Calculations on Ti(HN(CH3)2)(N(CH3)2)2Cp(NH) adsorbed on N/Ti-terminated TiN(100) with r²SCAN+rVV10//rev-vdW-DF2 (remark: the same calculation in rev-vdW-DF2 missed its lab check) yield a formation energy (against Ti(s), CH4(g), NH3(g) and H2(g)) of 7.54 eV.
Calculations on oxygen vacancy in amorphous mixed In–Zn oxide, metal ratio In:Zn = 1:1 (average of 4 sites, O surrounded by 1 In + 3 Zn, Fermi level set to the CBM, referenced to ½O2) with DFT-HSE06 (remark: a learned potential made the glass; not checked against measurements) yield a formation energy (charge +2) of 2.86 eV.
Calculations on interstitial H near the interface of SiO2 on Si0.75Ge0.25(110) strained to Si (5.2 Å into the amorphous SiO2 from interface 2, bonded to 1 O at charge +1, bonded to 1 Si at charge -1, Fermi level at the VBM of Si0.75Ge0.25, against H2 molecules) with HISS (remark: one site in one model; its depth differs with its charge; not checked against measurements) yield a formation energy (charge +1) of 0.54 eV and a formation energy (charge -1) of 3.04 eV.
Calculations on CH3N(C)CH2CH2N(C)CH3 on Al/Co-terminated CoAl(110) with r²SCAN+rVV10//rev-vdW-DF2 (remark: the same calculation in rev-vdW-DF2 missed its lab check; the slab's lower magnetic state isn't used) yield a formation energy (against CH4(g), NH3(g) and H2(g)) of 5.70 eV.
With DFT-r2SCAN, we obtain for the V_{Ir}^0 defect in cubic Ir (Fm-3m, cubic) (remark: not checked against measurements) a formation energy of 1.66 eV.
Calculations on Mo(C6H6) on the (110) surface of molybdenum with rev-vdW-DF2 (remark: this method missed its lab check) yield a formation energy (against Mo(s), CH4(g) and H2(g)) of 4.95 eV.
Calculations on single-atom O adsorbate on the Rh(111) facet with optB88-vdW//rev-vdW-DF2 (remark: the same calculation in rev-vdW-DF2 missed its lab check) yield a formation energy (against H2O(g) and H2(g)) of 0.16 eV.
Calculations on SiN(CH3)2 adsorbed on Si-terminated PtSi(011) (axes b < a < c) with rev-vdW-DF2 (remark: this method missed its lab check) yield a formation energy (against CH4(g), NH3(g), SiH4(g) and H2(g)) of 0.58 eV.
With RPBE//rev-vdW-DF2, we obtain for Al(N(CH3)3) adsorbed on Al-terminated θ-CuAl2(001) (remark: the same calculation in rev-vdW-DF2 missed its lab check) a formation energy (against Al(s), CH4(g), NH3(g) and H2(g)) of 2.90 eV.
Calculations on c-[CCCHCHCH] adsorbed on CoSi2(111) with Si termination with optB88-vdW//rev-vdW-DF2 (remark: the same calculation in rev-vdW-DF2 missed its lab check) yield a formation energy (against CH4(g) and H2(g)) of 6.08 eV.
With RPBE//rev-vdW-DF2, we obtain for TiBr2 adsorbate on the silicon-terminated (111) face of TiSi2 in the C54 structure (remark: the same calculation in rev-vdW-DF2 missed its lab check) a formation energy (against Ti(s), HBr(g) and H2(g)) of -3.08 eV.
Calculations on EtCp adsorbed on Ru(10-15) with rev-vdW-DF2 (remark: this method missed its lab check) yield a formation energy (against CH4(g) and H2(g)) of 4.31 eV.
Calculations on CH2CHC adsorbed on Al-terminated γ-TiAl(110) with rev-vdW-DF2 (remark: this method missed its lab check) yield a formation energy (against CH4(g) and H2(g)) of 3.08 eV.
Calculations on an interstitial O2 molecule in 1:3:2 amorphous In-Ga-Zn oxide (ratio In:Ga:Zn) (void-adjacent site where it sits as triplet O2 in charge state 0, neither O bonded to a metal, E_F at the CBM, relative to O2 gas) with DD-PBE0 (remark: a learned potential made the glass; not checked against measurements, and a related check on crystals missed; without dispersion; one site in one model) yield a formation energy (charge 0) of 0.77 eV, a formation energy (charge -1) of -0.20 eV and a formation energy (charge -2) of -1.15 eV.
Calculations on surface-bound cyclo-CH(SiH)CHCHCHCH on Si-terminated, (210)-oriented TiSi (unit cell with b < c < a) with optB88-vdW//rev-vdW-DF2 (remark: the same calculation in rev-vdW-DF2 missed its lab check) yield a formation energy (against SiH4(g), CH4(g) and H2(g)) of 4.84 eV.
With HISS, we obtain for near-interface As_In in an Al2O3/InAs(001) stack with an In-terminated InAs surface (6.8 Å into the InAs from interface 1, the upper cation-terminated (001) face of InAs against Al2O3, at a site bonded to 4 As, Fermi level at the VBM of InAs, against grey As and tetragonal In) (remark: one site in one model; a hybrid's energy for a metal is a doubtful reference; not checked against measurements) a formation energy (charge +2) of 1.13 eV, a formation energy (charge +1) of 1.68 eV and a formation energy (charge 0) of 2.37 eV.
With RPBE//rev-vdW-DF2, we obtain for CH2CCH on the (111) surface of copper (remark: the same calculation in rev-vdW-DF2 missed its lab check) a formation energy (against CH4(g) and H2(g)) of 5.51 eV.
With RPBE//rev-vdW-DF2, we obtain for IrH(PF3)3* on Si-terminated IrSi(011) (setting with b < a < c) (remark: the same calculation in rev-vdW-DF2 missed its lab check) a formation energy (against Ir(s), HF(g), PH3(g) and H2(g)) of -5.10 eV.
Calculations on interstitial H near the a-HfO2/a-In3GaZn2O8 interface (5.6 Å into the amorphous HfO2 from interface 2, bonded to 1 Hf + 1 O at charge +1, bonded to 2 Hf at charge -1, Fermi level at the VBM of amorphous In3GaZn2O8, against H2 molecules) with DFT-r2SCAN (remark: one site in one model; not checked against measurements) yield a formation energy (charge +1) of -2.03 eV and a formation energy (charge -1) of 3.00 eV.
With rev-vdW-DF2, we obtain for Ni(CO) on Al/Ni-terminated NiAl(110) (remark: this method missed its lab check) a formation energy (against Ni(s), CH4(g), H2O(g) and H2(g)) of 1.98 eV.
Calculations on N on O's site in amorphous In-Ga-Zn oxide (In:Ga:Zn = 1:1:2) (at an O site originally bonded to Zn at 1.94 Å, Zn at 2.00 Å, In at 2.12 Å, Ga at 2.14 Å, Fermi level at the conduction band minimum, against ½N2 and ½O2) with HISS (remark: a learned potential made the glass; not checked against measurements, and a related check on crystals missed; a single hole may be bound too weakly; one site in one model) yield a formation energy (charge 0) of 4.89 eV.
With DFT-HSE06, we obtain for a Si vacancy near the interface of coherently strained Si0.75Ge0.25 on a Si(001) substrate (2.0 Å into the Si from interface 1, at a site bonded to 4 Si, Fermi level at the VBM of Si0.75Ge0.25, against Si) (remark: one site in one model; a nearby site is lower; a lower state of another sort isn't counted; not checked against measurements) a formation energy (charge +2) of 4.46 eV, a formation energy (charge +1) of 4.22 eV, a formation energy (charge 0) of 4.10 eV and a formation energy (charge -1) of 4.56 eV.
Calculations on the chlorine-on-oxygen substitutional defect in InGaZnO4 (amorphous, low density, 5.24 g/cm³) (for E_F at the conduction band minimum and ½Cl2 and ½O2 reservoirs, at the oxygen site formerly bound to gallium at 1.86 and 1.90 Å and zinc at 2.03 and 2.27 Å) with HISS (remark: a learned potential made the glass; not checked against measurements; one site in one model) yield a formation energy (charge +1) of 2.50 eV.
Calculations on RuO(OH) on the Ru/Si-terminated CsCl-type RuSi(110) surface with rev-vdW-DF2 (remark: this method missed its lab check) yield a formation energy (against Ru(s), H2O(g) and H2(g)) of 1.16 eV.
With RPBE//rev-vdW-DF2, we obtain for surface-bound Mo(NH2)(HI)I2 on (001)-oriented, Mo/N-terminated beta-phase Mo2N (remark: the same calculation in rev-vdW-DF2 missed its lab check; close to its periodic image, so may depend on the cell's size; some starts fell apart, so it may be short-lived) a formation energy (against Mo(s), HI(g), NH3(g) and H2(g)) of -2.48 eV.
Calculations on Ti(N(CH3)2)2 adsorbed on Si/Ti-terminated Ti5Si3(0001) with r²SCAN+rVV10//rev-vdW-DF2 (remark: the same calculation in rev-vdW-DF2 missed its lab check; run without spin, with rev-vdW-DF2's change with spin added; the program warned about an electronic state) yield a formation energy (against Ti(s), CH4(g), NH3(g) and H2(g)) of 0.77 eV.
With HISS, we obtain for N on O's site in amorphous In-Ga oxide (In:Ga = 1:2) (at an O site originally bonded to Ga at 1.84 Å, Ga at 1.88 Å, In at 2.17 Å, Fermi level at the conduction band minimum, against ½N2 and ½O2) (remark: a learned potential made the glass; not checked against measurements, and a related check on crystals missed; one site in one model) a formation energy (charge -1) of 3.64 eV.
Calculations on MoHCp2 adsorbed on Mo/Si-terminated tetragonal MoSi2(110) with r²SCAN+rVV10//rev-vdW-DF2 (remark: the same calculation in rev-vdW-DF2 missed its lab check) yield a formation energy (against Mo(s), CH4(g) and H2(g)) of 10.92 eV.
Calculations on CH3NCH adsorbate on Ni-terminated δ-Ni2Si(100) (lattice axes b < a < c) with optB88-vdW//rev-vdW-DF2 (remark: the same calculation in rev-vdW-DF2 missed its lab check) yield a formation energy (against CH4(g), NH3(g) and H2(g)) of 1.83 eV.
With optB88-vdW//rev-vdW-DF2, we obtain for atomic Co adsorbed on Co/Si-terminated CoSi(100) precovered with 6.8 SiCl per nm² (surface cell area 1.17 nm²) (remark: the same calculation in rev-vdW-DF2 missed its lab check on clean surfaces; the layer has a lower arrangement that the search missed) a formation energy (against Co(s)) of -0.48 eV and a change in adsorption energy from the clean surface (positive if weaker) of -1.56 eV.
Calculations on one N atom replacing one O atom in amorphous In-Ga-Zn oxide (In:Ga:Zn atomic ratio 2:1:3) (for E_F at the conduction band minimum and ½N2 and ½O2 reservoirs, at the oxygen site formerly bound to zinc at 1.98 and 2.08 Å and indium at 2.17 and 2.22 Å) with DFT-r2SCAN (remark: a learned potential made the glass; not checked against measurements, and a related check on crystals missed; one site in one model) yield a formation energy (charge +1) of 5.62 eV and a formation energy (charge -1) of 4.42 eV.
Calculations on oxygen vacancy in amorphous mixed In–Ga oxide, metal ratio In:Ga = 1:5 (mean over 3 sites with 4 Ga around the O site, Fermi level at the conduction band minimum, against ½O2) with DFT-HSE06 (remark: a learned potential made the glass; not checked against measurements) yield a formation energy (charge +2) of 3.66 eV and a formation energy (charge 0) of 4.06 eV.